Calculated properties

At the r2SCAN+rVV10 level, Hf4CsON5 in No. 166 shows a share of the equilibrium shape on its main form of face of 65 %, a flatness of the equilibrium shape of 4.34, an elongation of the equilibrium shape of 1, a sphericity of the equilibrium shape of 0.64 and a formation energy of a 5 nm particle of -1.879 eV per atom.

At the r2SCAN+rVV10 level, Pb5La8Sb in No. 82 (remark: 38% if the elements aren't told apart) shows a share of the equilibrium shape on its main form of face of 11 %.

At the r2SCAN level, Zr2Sc3RbN6 in No. 164 shows a share of the equilibrium shape on its main form of face of 51 %, an elongation of the equilibrium shape of 1, a sphericity of the equilibrium shape of 0.75 and a formation energy of a 5 nm particle of -1.701 eV per atom.

At the r2SCAN+rVV10 level, NaSc2Zr2C3Cl2 in R-3m shows a share of the equilibrium shape on its main form of face of 50 %, an elongation of the equilibrium shape of 1, a sphericity of the equilibrium shape of 0.75 and a formation energy of a 5 nm particle of -1.271 eV per atom.

According to PBEsol, NbLiSiO5 in No. 67 has a share of the equilibrium shape on its main form of face of 59 %.

At the r2SCAN level, Mn4Y3CaSrNaK2O16 in No. 1 shows a share of the equilibrium shape on its main form of face of 66 %.

According to r2SCAN, aluminium oxide in No. 6 has a share of the equilibrium shape on its main form of face of 54 %.

At the r2SCAN+rVV10 level, Zn3TeSe2 in No. 9 shows a share of the equilibrium shape on its main form of face of 32 % and a sphericity of the equilibrium shape of 0.90.

According to r2SCAN, Bi2Sb3As3O12 in Pc has a share of the equilibrium shape on its main form of face of 75 % and a mean surface energy of the equilibrium shape of 0.20 J/m².

According to r2SCAN, Bi2Ca5SrBaSiO6 in No. 8 has a share of the equilibrium shape on its main form of face of 51 %.

At the r2SCAN level, Al4CdB7 in No. 164 shows a share of the equilibrium shape on its main form of face of 68 %, a flatness of the equilibrium shape of 4.99 and an elongation of the equilibrium shape of 1.

According to r2SCAN, Ti2Hf2RbN5 in No. 166 has a share of the equilibrium shape on its main form of face of 52 %, an elongation of the equilibrium shape of 1, a sphericity of the equilibrium shape of 0.71 and a formation energy of a 5 nm particle of -1.548 eV per atom.

At the r2SCAN level, WB6O12 in R-3 (remark: with most of the surface rearranged) shows a share of the equilibrium shape on its main form of face of 89 %.

At the r2SCAN level, Pd6Te in No. 166 (remark: 37% if the elements aren't told apart) shows a share of the equilibrium shape on its main form of face of 24 %.

According to r2SCAN+rVV10, Ti4RbO3N2 in No. 166 has a share of the equilibrium shape on its main form of face of 63 %, an elongation of the equilibrium shape of 1, a sphericity of the equilibrium shape of 0.63 and a formation energy of a 5 nm particle of -2.318 eV per atom.

According to r2SCAN, V8Ta6Ge3C10As3 in No. 6 (face: (1 1 1)) has a share of the equilibrium shape on its main form of face of 71 % and a flatness of the equilibrium shape of 4.04.